First-principles data

Compound; Symmetry; System; Functional; Result; measured
monoclinic KMo2O8Pr; C2/c, monoclinic; -; r²SCAN; "ρ_calc 4.84 g cm⁻³; formation energy ΔE_cp relative to the most competing phases -18 meV per atom"; -
orthorhombic Fe4MnSi3; Amm2, orthorhombic; -; r²SCAN; "ρ_calc 6.49 g cm⁻³; formation energy ΔE_cp relative to the most competing phases 15 meV per atom; atomisation energy per atom 4.76 eV/atom; electronic density of states at the Fermi level N(E_F) 0.60 per eV per atom"; -
rhombohedral IrO6Sr4; R-3c, rhombohedral; -; r²SCAN; "ρ_calc 6.51 g cm⁻³; formation energy ΔE_cp relative to the most competing phases -22 meV per atom; atomisation energy per atom 5.35 eV/atom"; -
triclinic O16ReZr7; P1, triclinic; -; r²SCAN; "ρ_calc 6.52 g cm⁻³; formation energy ΔE_cp relative to the most competing phases 77 meV per atom; atomisation energy per atom 7.27 eV/atom"; -
trigonal CGaMoTi; P-3m1, trigonal; -; r²SCAN; "ρ_calc 7.00 g cm⁻³; formation energy ΔE_cp relative to the most competing phases 68 meV per atom; atomisation energy per atom 5.71 eV/atom; electronic density of states at the Fermi level N(E_F) 0.27 per eV per atom"; -
cubic BiSn; Fm-3m, cubic; -; r²SCAN; "ρ_calc 8.66 g cm⁻³; atomisation energy per atom 2.67 eV/atom; electronic density of states at the Fermi level N(E_F) 0.46 per eV per atom"; -
tetragonal InNb5; P4/mmm, tetragonal; -; r²SCAN; "ρ_calc 8.63 g cm⁻³; formation energy ΔE_cp relative to the most competing phases 15 meV per atom; atomisation energy per atom 5.80 eV/atom; electronic density of states at the Fermi level N(E_F) 0.74 per eV per atom"; -
tetragonal Ba4S5Sn; I4, tetragonal; -; r2SCAN+rVV10; "ρ_calc 4.39 g cm⁻³; formation energy ΔE_cp relative to the most competing phases 41 meV per atom; atomisation energy per atom 4.82 eV/atom"; -
monoclinic MoSi4V; P2, monoclinic; -; r²SCAN; "ρ_calc 5.55 g cm⁻³; formation energy ΔE_cp relative to the most competing phases 15 meV per atom; atomisation energy per atom 5.27 eV/atom; electronic density of states at the Fermi level N(E_F) 0.35 per eV per atom"; -
triclinic Cu9NO11Si2; P1, triclinic; -; r²SCAN; "ρ_calc 5.40 g cm⁻³; formation energy ΔE_cp relative to the most competing phases 264 meV per atom; atomisation energy per atom 4.49 eV/atom"; -
monoclinic Cd5HgO6; C2/m, monoclinic; -; r²SCAN; "ρ_calc 8.97 g cm⁻³; formation energy ΔE_cp relative to the most competing phases 39 meV per atom; atomisation energy per atom 2.99 eV/atom"; -
bixbyite In2O3; Ia-3; no spin; r²SCAN; "ρ_calc 7.04 g cm⁻³; atomisation energy per atom 4.51 eV/atom"; "In2O3 (D5_3, Ia-3): density = 7.179 g/cm³; In2O3 (cubic, Ia-3): cohesive energy = 4.4626 eV per atom (0 K)"